Task: estimate the a mean-field microkinetic model on optB88-vdW//rev-vdW-DF2 (worse than guessing on published processes) result for thermal ALD of Ru on Ru(0001) from Ru(CO)5, then O2, then NH3 (doses: 10 Pa for 2 s then 100 Pa for 10 s then 100 Pa for 10 s, with 5 s purges) (remark: this model missed its lab check; the model has no sink for the precursor's carbon, so any that stays limits growth; unlimited, CVD-like growth from an endless supply of gas).
Answer: net number of Ru atoms deposited per unit area per cycle at 100 °C 11 atoms/nm²